{"formula": "a-InGaZnO4 (cooling rate 3 K/ps)", "case": "O atom (bonded to 1 In, 1 Ga and 2 Zn; 2.76 Å from the defect) at an O vacancy (charge +2; the missing O was bonded to 1 In, 1 Ga and 2 Zn; nearest metals Zn at 2.1 Å, Zn at 2.3 Å, In at 2.5 Å, Zn at 3.0 Å and Ga at 3.1 Å)", "xc": "HSE06 on r²SCAN geometries", "remark": "such values missed their lab check; a learned potential made the glass; includes a lasting rearrangement of the glass", "¹⁷O QCC (C_Q) [MHz]": -2.37}